Calculated properties

* amorphous InGaZnO4 with a low mass density of 5.24 g cm⁻³, O atom (bonded to 2 In, 1 Ga and 1 Zn; 3.90 Å from the defect) at interstitial H (charge -1; as a hydroxyl; nearest metals Ga at 2.3 Å, Zn at 2.6 Å, Ga at 2.7 Å, Ga at 3.0 Å and In at 3.6 Å): HSE06 on r2SCAN geometries (remark: such values missed their lab check; a learned potential made the glass; metals trap two of the electrons, and in HSE06 such forms are almost never as stable as charge +1) electric quadrupole coupling constant C_Q of the O-17 nucleus -3.42 MHz